r2SCAN + spin-orbit coupling run on monoclinic Cu2ZnSiTe2Se2 (C2, #5), valence-band holes (remark: The undoped crystal's own electrons and holes change the coefficient by 10 μV/K or more up to 10¹⁸ per cm³ at 600 K and up to 10¹⁹ at 900 K, and the second set's often at heavier doping and lower temperature too. Those values, of which some even have their sign reversed, hang on the gap, and on giving electrons and holes the same relaxation time. r2SCAN usually makes a gap too narrow. HSE06 gives these bands a gap of 1.24 eV) finished: Seebeck coefficient S at T = 900 K and doping concentration 1e+18 cm⁻³ = -2 uV/K, Seebeck coefficient S at T = 900 K and doping concentration 1e+19 cm⁻³ = 455 uV/K, Seebeck coefficient S at T = 900 K and doping concentration 1e+20 cm⁻³ = 298 uV/K, Seebeck coefficient S at T = 900 K and doping concentration 1e+21 cm⁻³ = 145 uV/K
r2SCAN+U and HSE06 run on monoclinic SrMn2F6 (C2/m, #12) finished: highest polar longitudinal optical phonon frequency = 482 cm^-1